Simulation summary

According to CCSD(T)//ωB97X-D3(BJ), the gas-phase dissociative electron attachment e⁻ + SiF2(OH) → SiF(OH)⁻ + F (remark: not checked against measurements) has a thermochemical threshold at 0 K of 4.60 eV.
At the ωB97M-V/SMD//B3LYP-D4 level, NH2O⁻-mediated Si–N bond breaking in the Si(NH2)3-N(SiH3)2 cluster model of silicon nitride in water (3 additional explicit water molecules, 1 M etchant, associative mechanism) (remark: this method missed its lab check; ωB97M-V's Si-N barriers are far below those from measured etch rates) shows a Gibbs free energy barrier at 25 °C (largest rise from the reactants or any preceding minimum) of 91.0 kJ mol⁻¹, a decadic logarithm of the Eyring–Polanyi rate per bond in s⁻¹ at 25 °C with etchant at 1 mol dm⁻³ of -3.1 and a log10 k_Eyring (second order, per bond, k in L mol⁻¹ s⁻¹, dilute limit, 25 °C) of -3.1.